low-cristobalite SiO2(101) with 4.9 single silanol groups per square nanometre, reaction O-Mn(C5H5)* + H2S → O-Mn(SH)* + CpH (co-reactant's ligand exchange; following O-H* + MnCp2 → O-Mn(C5H5)* + CpH; the grafted Mn is bonded to one O and one OH of the surface), surface supercell of 1.63 nm² by rev-vdW-DF2//r2SCAN+rVV10 (remark: r2SCAN+rVV10 missed its lab check on barriers; the reference surface isn't in its lowest form; the reference surface relaxed to a lower form) → energy barrier measured from the adsorbed state 0.34 eV, TS energy vs. separated reactants -0.11 eV, reverse reaction barrier relative to the adsorbed product state 0.76 eV, maximum uphill energy along the full pathway through desorption, from any state to any later one 0.73 eV